Simulation summary

According to PBEsol, TiSiO4 in Cmmm (+3% uniaxial strain along [001]) (remark: doubtful) has an average ε_∞ of 5.757.